## MgPd4Au4 (I4/mmm)
r²SCAN results
ΔE_f: -0.3 eV per atom

## Fe2Co (Cmmm)
r²SCAN results
elastic stiffness constant C44: 139 GPa
elastic stiffness constant C55: 71.9 GPa
elastic stiffness constant C66: 134 GPa

## Ca2FeNb2O8 (C2/c)
r2SCAN+U results
mean atoms-in-molecules (AIM) basin volume for Ca: 11.5 Å3
mean atoms-in-molecules (AIM) basin volume for Fe: 10.4 Å3
mean atoms-in-molecules (AIM) basin volume for Nb: 9.5 Å3
mean atoms-in-molecules (AIM) basin volume for O: 13.6 Å3

## LaBO3 (Pnma)
r²SCAN results
ΔE_f: -3.3 eV per atom